Ba2AuAg3Ge4 (space group P-4m2) by MS0 → electronic density of states near the Fermi level (within about 0.2 eV) 0.469 states/eV per atom
LiAc2OsSe6 (lithium actinium osmium selenide) (space group Fm-3m, #225) by PBEsol → electronic density of states near the Fermi level (within about 0.2 eV) 0.942 states/eV per atom
TiWNiAl5 (space group P2), -1.5% uniaxial strain along [010] by PBEsol → electronic density of states near the Fermi level (within about 0.2 eV) 0.586 states/eV per atom, energy relative to the unstrained structure 3.238 meV atom⁻¹, uniaxial stress σ (positive in tension) -4.704 GPa
hexagonal ZrO, +1.5% biaxial strain parallel to (0001) by PBEsol → electronic density of states near the Fermi level (within about 0.2 eV) 0.070 states/eV per atom, energy relative to the unstrained structure 5.728 meV atom⁻¹, ⟨σ∥⟩ (tension positive) 4.712 GPa
YGaSnSi (yttrium gallium tin silicide) (space group P4/mmm, #123), +3% biaxial strain parallel to (110) by PBEsol → electronic density of states near the Fermi level (within about 0.2 eV) 0.427 states/eV per atom, energy relative to the unstrained structure 15.64 meV atom⁻¹, ⟨σ∥⟩ (tension positive) 4.025 GPa
InGeTe2 (space group P4/mmm, #123) by SCAN → electronic density of states near the Fermi level (within about 0.2 eV) 0.490 states/eV per atom, ⟨vF⟩ 5.688 10⁵ m/s
La3RuSn intermetallic (space group Fmmm, #69), constrained to the La3RuGa lattice by r2SCAN → electronic density of states near the Fermi level (within about 0.2 eV) 0.893 states/eV per atom
Sc2BiS (scandium bismuth sulfide) (space group R-3m, #166) by SCAN → electronic density of states near the Fermi level (within about 0.2 eV) 0.493 states/eV per atom, ⟨vF⟩ 4.603 10⁵ m/s
Pb3SiSe (space group Imma) by PBEsol → electronic density of states near the Fermi level (within about 0.2 eV) 0.366 states/eV per atom
RuB (space group P-6m2) by OFR2 → electronic density of states near the Fermi level (within about 0.2 eV) 0.273 states/eV per atom, ⟨vF⟩ 6.666 10⁵ m/s
La2InTe (lanthanum indium telluride) (space group Cmcm, #63) by r²SCAN+D3(BJ) → electronic density of states near the Fermi level (within about 0.2 eV) 0.641 states/eV per atom
SbTe2 (space group C2/m, #12) by r2SCAN → electronic density of states near the Fermi level (within about 0.2 eV) 0.441 states/eV per atom